Simulation summary

Q: What does PBEsol give for La₄Y₂O₉ (lanthanum yttrium oxide) (C2/m, no. 12)?
A: The average volume per atom is 15.0 Å3/atom.

Q: What does rev-vdW-DF2 give for SnReSe₄ (tin rhenium selenide) (P6̄m2, no. 187)?
A: The average volume per atom is 23.0 Å3/atom.

Q: What does PET-OMAD-S+D3(BJ) (machine-learned potential) give for AlB₃N₃P (P3m1, no. 156) (remark: doubtful: it relaxed to a cell whose proportions differ from the given one's by over 8%)?
A: The average volume per atom is 9.5 Å3/atom.

Q: What does PBE give for Ti₅MnSn₅ intermetallic (Immm, no. 71)?
A: The average volume per atom is 19.6 Å3/atom.